| crystal | symmetry | method | result | measured |
|---|---|---|---|---|
| monoclinic sodium silver aluminum fluoride NaAgAl2F8 | P2_1/c | HSE06 | calculated direct band gap 4.71 eV; calculated energy gap including spin-orbit interaction 4.64 eV; calculated density 3.82 g/cc; energy relative to competing phases 17 meV per atom | - |
| monoclinic gadolinium titanium oxide Gd15TiO24 | C2 | HSE06 | calculated direct band gap 2.48 eV; calculated energy gap including spin-orbit interaction 2.33 eV | - |
| BeTe | F-43m | HSE06 | calculated direct band gap 4.48 eV; calculated energy gap including spin-orbit interaction 2.35 eV | smallest direct gap = 4.2 eV, band gap = 2.8 eV (zinc blende, 300 K, indirect, optical reflection) |
| Li3GaGeSe5 | Pna21 | HSE06 | calculated direct band gap 3.02 eV; calculated energy gap including spin-orbit interaction 2.75 eV | - |
| tetragonal LiGe3P3 | P4/m | HSE06 | calculated direct band gap 2.00 eV | - |
| cubic ruthenium tin hydride RuSn2H6 | Fm-3m | HSE06 | calculated direct band gap 1.01 eV | - |
| Ni11Fe2O14 | P-1 | HSE06 | calculated direct band gap 3.58 eV; calculated density 6.40 g/cc; energy relative to competing phases 36 meV per atom | - |
| hexagonal gallium nitride GaN | P6cc | HSE06 | calculated direct band gap 3.04 eV; calculated energy gap including spin-orbit interaction 3.04 eV; calculated density 4.94 g/cc; energy relative to competing phases 194 meV per atom | GaN (hexagonal, P63mc): band gap = 3.4 eV; GaN (wurtzite, P63mc): band gap = 3.4 eV (at Γ), density = 6.15 g/cm³ (300 K) |